Q: What does PBEsol give for orthorhombic nickel palladium selenide NiPd<sub>4</sub>Se (#65)?
A: The B<sub>0</sub> is 163 GPa.

Q: What does r2SCAN+rVV10 give for BaMg5Bi4 (P-3m1)?
A: The B<sub>0</sub> is 39 GPa.